[TM] B12Hf (space group Fm-3m), (001)-oriented surface, 3.7 Å thick film: γ_surf = 4.0 J/m²
[r²SCAN+SOC] NiPd2Sc3Sn3 (space group P-62m), neutral Sn on the Pd site, 27 atoms/cell: density of electronic states g(E) within roughly 0.4 eV on either side of the Fermi level = 0.446 states/eV per atom